Compound & Space group & System & Method & Remark & Calculated E$_{gap}$ [eV] \\
\hline
YNb$_2$B$_6$ & - & (10$\bar{1}$0) surface slab, about 14 Å thick ({11-20} on the underlying hexagonal axes), with V for the outermost Nb & HISS & - & 0.00 \\
KHfO$_3$ & No. 15 & - & HSE06 hybrid DFT & - & 5.52 \\
BaPdP & - & (11$\bar{2}$0) surface slab, about 8 Å thick (on the ordered crystal's own axes) & HSE06 hybrid DFT & - & 0.00 \\
Bi3SbS2Se4 & Pm & - & HSE06+D3(BJ) & - & 0.44 \\
Rb$_2$K$_2$AuBr$_2$Cl & No. 10 & - & rVV10 & - & 3.05 \\
CoI$_3$ & No. 148 & 2D sheet, 2 layers & HSE12s+SOC & - & 1.50 \\
Sr$_4$Pb$_4$S$_4$Te$_3$Se & No. 160 & - & r2SCAN meta-GGA & - & 2.03 \\
YCoSi & No. 129 & (100) face, 3.9 Å film & HSE06 hybrid DFT & - & 0.00 \\
Fe$_{13}$Si$_2$ & No. 12 & (001) face, 14.0 Å film & WC & - & 0.00 \\
Sc$_5$Se$_4$S & No. 87 & (110) face, 12.0 Å film & HISS+SOC & - & 0.00 \\
Sr$_3$Pt$_4$Ge$_2$ & No. 12 & (001) face, 8.5 Å film & r2SCAN+D3(BJ) & - & 0.00 \\
Zr$_2$AuAl$_2$ & No. 127 & (100) face, 19.7 Å film & WC & - & 0.00 \\
Zr$_2$Ti$_2$N$_3$ & No. 12 & (001) face, 10.2 Å film & HSE06 hybrid DFT & - & 0.00 \\
ScSnO$_2$ & No. 166 & - & HSE06 hybrid DFT & - & 0.00 \\
Rb$_2$CdNiF$_6$ & No. 225 & - & HSE06 hybrid DFT & not the ground state; doubtful: two programs disagree under PBEsol & 5.39 \\
NbNi$_3$ & - & (001) surface slab, about 14 Å thick, with Sn for the outermost Nb & HSE06 hybrid DFT & - & 0.00 \\